Computed values

compound	case	method	remark	result
atomic Cl adsorbed on bare RuAl(110)	coverage 1.00 per nm²	r2SCAN+rVV10	-	shortest bond from adsorbate Cl to surface Ru 2.47 Å; shortest bond from adsorbate Cl to surface Al 2.42 Å
Cl₂ on an otherwise clean Ru(0001) surface	coverage 0.99 per nm², reacted: split into 2 × Cl (on Ru), 1 Cl-Cl bond opened	vdW-DF2	-	shortest bond from adsorbate Cl to surface Ru 2.59 Å
chlorine adatom on the clean RuO₂ (110) surface	adsorbate loading of 0.85 per nm²	r2SCAN+rVV10	the slab's magnetism is unchecked; the slab's magnetism is probably much exaggerated	shortest bond from adsorbate Cl to surface Ru 2.27 Å